Computed values

r²SCAN+rVV10 run on clean GaAs(110) with adsorbed WF6, molecular adsorption, coverage 0.74 nm⁻² finished: shortest bond from adsorbate W to surface As = 2.83 Å, largest change in W-F bond length on adsorption = 0.099 Å
r²SCAN+rVV10 run on polar orthorhombic (Pca21) HfO2 with Be on 3.12% of the cation sites and compensating vacancies on 1.56% of the O sites, stress-free, one quasi-random Hf31BeO63 cell, uniform polarization reversal with oxygen crossing the cation planes, through Pbcm finished: volume per cation site (at the transition state) = 32.17 Å³, calculated band gap (at the transition state) = 3.72 eV
r2SCAN meta-GGA run on amorphous In-Ga-Zn oxide (In:Ga:Zn = 1:1:4), Zn atom (bonded to 4 O; 3.62 Å from the defect) at an O vacancy (charge 0; the missing O was bonded to 4 Zn; nearest metals Zn at 1.5 Å, Zn at 1.8 Å, Zn at 1.9 Å, Zn at 3.2 Å and Zn at 3.3 Å) (remark: such values missed their lab check; a learned potential made the glass; the sign means little, as η is near 1) finished: quadrupole coupling C_Q of ⁶⁷Zn = -22.1 MHz, field-gradient asymmetry η = 0.91
r²SCAN + T-matrix and Boltzmann transport run on C (Fd-3m), interstitial Zn, neutral, 1e20 defects/cm³ (remark: this method missed its lab check) finished: reduction of the lattice thermal conductivity at 300 K = 82 %, added thermal resistivity at 300 K = 1.9 m K/kW
DD-PBE0 on HSE06 geometries run on alpha-Al2O3 (R-3c), Fe on Al's site, charge -1, spin 2, about C1 symmetry, nucleus: O with 3 Al at 1.81 to 1.93 Å and 1 Fe at 2.14 Å, 2.14 Å from the atom with the most spin, mean of 3 alike finished: isotropic ¹⁷O hyperfine coupling a = -10.0 MHz, axial ¹⁷O hyperfine coupling b (A∥ = a + 2b) = -2.15 MHz, quadrupole coupling eQVzz/h of ¹⁷O = 2.57 MHz, net spin on the atom (in its Voronoi cell) = 0.043 electrons
HSE06 ΔSCF on r²SCAN geometries run on amorphous In-Ga-Zn-O (In:Ga:Zn = 4:2:3), Ga atom (with a share of the trapped electrons; neighbours O at 1.89, 1.92 and 1.92 Å; nearest metal Zn at 2.53 Å; 1.62 Å from the defect) at an O vacancy (charge 0; the missing O was bonded to 1 In, 1 Ga and 1 Zn; nearest metals Ga at 1.6 Å, Zn at 1.7 Å, In at 2.3 Å, In at 3.0 Å and Zn at 3.1 Å) (remark: not checked against measurements; a learned potential made the glass) finished: core-level Ga 2p binding-energy shift (relative to its element's mean in the defect-free film) = -0.56 eV
r2SCAN meta-GGA run on amorphous In-Ga-Zn oxide (In:Ga:Zn = 10:1:1), In atom (neighbours O at 2.06, 2.12, 2.21, 2.24, 2.24 and 2.63 Å; nearest metal In at 3.23 Å; 2.68 Å from the defect) at interstitial H (charge +1; as a hydroxyl; nearest metals In at 2.7 Å, In at 2.7 Å, In at 2.8 Å, In at 2.8 Å and In at 2.9 Å) (remark: not checked against measurements; a learned potential made the glass; without the cell's charged background, about 0.2 eV higher per unit of positive charge; with the core hole its sign may differ) finished: initial-state In 1s binding-energy shift (relative to its element's mean in the defect-free film) = 0.38 eV, initial-state In 1s binding-energy shift (relative to the same atom without the defect) = 0.35 eV
ωB97M-V/SMD//B3LYP-D4 run on the aqueous cleavage of the Si-O bond of SiF3-OAs(OH)2 (a cluster model of arsenic-doped oxide) by HF, 3 further explicit waters, etchant at 1 mol/L, an alternative to the lowest path found, associative path (remark: this method missed its lab check; a structure keeps a stray imaginary mode) finished: Gibbs energy barrier at 25 °C (largest rise from the reactants or any minimum reached first) = 43.1 kJ/mol